DFT results

| formula | space group | system | functional | surface energy σ [J m⁻²] |
|---|---|---|---|---|
| VPt8 | No. 139 | (211) face | r2SCAN | 2.10 |
| Y6WO12 | No. 148 | (0001) face | r2SCAN+rVV10 | 1.06 |